| Compound | Symmetry | System | Method | Result |
|---|---|---|---|---|
| Cd3SeTe2 (010) surface | Imm2 | 20.2-Å-thick slab | r²SCAN | mean distance to the nearest neighbour 2.713 Å; distance between the film's outermost nuclei 18.61 Å; shortest distance between two atoms 2.616 Å |
| theta-Al2O3 (100) surface | - | 5.7-Å-thick slab | GGA-PBEsol | mean distance to the nearest neighbour 1.789 Å; distance between the film's outermost nuclei 3.904 Å; shortest distance between two atoms 1.770 Å |
| monoclinic InSe | C2/m | sheet, 1 layer | PBE+D3(BJ) | mean distance to the nearest neighbour 2.665 Å; height between the outermost atoms 3.426 Å; lattice constant a 4.032 Å; lattice constant b 11.09 Å |
| La2Sb (100) surface | I4/mmm | 9.1-Å-thick slab | GGA-PBEsol | mean distance to the nearest neighbour 3.222 Å; distance between the film's outermost nuclei 7.471 Å; shortest distance between two atoms 3.135 Å |